{"formula": "m-HfO₂", "case": "W_{Hf}–Zr_{Hf}, in the q = +2 charge state", "xc": "r2SCAN meta-GGA", "q_Bader(O) for one atom 1.2 Å from the defect center [e]": -1.15, "q_Bader(O) for one atom 1.3 Å from the defect center [e]": -1.29, "q_Bader(O) for one atom 2.5 Å from the defect center [e]": -1.29, "q_Bader(O) for one atom 2.6 Å from the defect center [e]": -1.25, "q_Bader(O) for one atom 2.7 Å from the defect center [e]": -1.35, "q_Bader(O) for one atom 2.8 Å from the defect center [e]": -1.26}
{"formula": "alpha-Al₂O₃", "sg": "No. 167", "case": "F_{O}–La_{Al}, in the q = +1 charge state", "xc": "r2SCAN meta-GGA", "q_Bader(O) for one atom 3.2 Å from the defect center [e]": -1.57, "O Bader charge averaged over 3 atoms located 3.4 Å from the center of the defect [e]": -1.67, "O Bader charge averaged over 2 atoms located 3.6 Å from the center of the defect [e]": -1.67, "O Bader charge averaged over 3 atoms located 3.9 Å from the center of the defect [e]": -1.66, "q_Bader(O) for one atom 4.8 Å from the defect center [e]": -1.68, "q_Bader(O) for one atom 5.5 Å from the defect center [e]": -1.68}
{"formula": "A-La₂O₃", "case": "Al_{La}–Y_{La}, charge 0, atom: O with 1 Al at 1.79 Å, 2 La at 2.49 to 2.51 Å and 1 Y at 2.60 Å, 1.8 Å from the defect", "xc": "r2SCAN meta-GGA", "ground-state partial charge on oxygen from Bader analysis [e]": -1.53, "defect-induced change in the Bader charge on oxygen [e]": -0.17}
{"formula": "hydroxylated β-Ga₂O₃(010) (5.8 terminal OH/nm², 5.8 bridging OH/nm²)", "case": "surface O atom (bonded to H and Ga, and to Ga of the adsorbate; 0.3 Å below the adsorbate-free surface's top heavy atom) beside the adsorbed product of the step O-H* + GaEt3 → O-GaEt2* + C2H6, adsorbed at an areal density of 0.73/nm²", "xc": "r2SCAN on r2SCAN+rVV10 geometries", "remark": "the product may have lower forms", "initial-state Bader charge of O (no core hole) [e]": -1.29, "O Bader charge (core-hole state, incl. hole charge) [e]": -0.79}
{"formula": "a-SiO₂ terminated by OSi(CH3)3 (2.1 nm⁻²) and OH (2.1 nm⁻²)", "case": "O atom (in C3H6O2; bonded to C, and to Si of the surface) of reacted EtCOOH (turned into C4H9O2 (with CH3 from the slab, on Si)), adsorbed at an areal density of 0.69/nm²", "xc": "r2SCAN on r2SCAN+rVV10 geometries", "remark": "one small patch, and a learned potential made the glass; the surface is metastable, as it has a lower form; other products may be lower", "initial-state Bader charge of O (no core hole) [e]": -1.40, "O Bader charge (core-hole state, incl. hole charge) [e]": -0.80, "number of electrons gained by the adsorbate on core-hole formation from Bader analysis, which overestimates the charge transfer": 0.31}
{"formula": "bare m-ZrO₂(1̄11) surface", "case": "surface O atom (bonded to 2 Zr, and to Al of the adsorbate; level with the adsorbate-free surface's top heavy atom) beside intact adsorbed AlMe2Cl, adsorbed at an areal density of 0.75/nm²", "xc": "r2SCAN on r2SCAN+rVV10 geometries", "initial-state Bader charge of O (no core hole) [e]": -1.45, "O Bader charge (core-hole state, incl. hole charge) [e]": -0.87}